Calculated properties

When Ba2AgBi3 (space group Pmm2) is calculated with r²SCAN+rVV10, the interband imaginary permittivity ε″ at 3 eV is 9.5 and the interband imaginary permittivity ε″ at 5 eV is 6.3.